r2SCAN predicts that Y$_{4}$Ir$_{7}$Ge$_{6}$ (Im$\bar{3}$m) has a cell volume per atom of 17.2 A^3/atom.

r²SCAN+rVV10 gives Ba$_{3}$NiO$_{4}$ (I4/mmm) a formation energy of -2.38 eV per atom.